Task: estimate the r2SCAN meta-GGA result for a Ga atom (bonded to 4 O; 3.57 Å from the defect) at an O vacancy (charge +2; the missing O was bonded to 2 In and 1 Ga; nearest metals In at 2.3 Å, In at 2.5 Å, Ga at 3.0 Å, In at 3.2 Å and Ga at 3.4 Å) in non-crystalline InGaZnO4 (remark: such values missed their lab check; a learned potential made the glass).
Answer: nuclear quadrupole coupling constant C_Q of ⁷¹Ga 14.3 MHz and EFG asymmetry parameter η 0.54